Co substituting for Fe in LiMgFeO3 (C2) (1 in 8) was studied in r2SCAN+rVV10, where its computed widest DOS gap near the Fermi level EF equals 0.777 eV and its computed HOMO-LUMO energy gap ΔEHL equals 0.686 eV.